Calculated properties

compound	system	method	remark	result
fluorinated (110) surface of rutile SnO2 carrying 4.7 F/nm² in terminal positions and 4.7 F/nm² in bridging positions	etch step *SnF + *O + HF(g) + H2O(g) → *SnF-F + *O-H + H2O(g) (HF splitting its H-F bond over SnF and O, with H2O as the proton's relay), simulation cell with a 1.29 nm² cross-section parallel to the surface	r²SCAN+rVV10	not checked against measurements; other bonds change too; sensitive to the slab's thickness	lowest reaction energy found among the sites, separated reactants to separated products 0.98 eV
CCCC_ad → 2 C2_ad on Ir(211)	-	r²SCAN+rVV10//rev-vdW-DF2	not checked against measurements	energy change of the surface reaction, each species adsorbed on its own -1.16 eV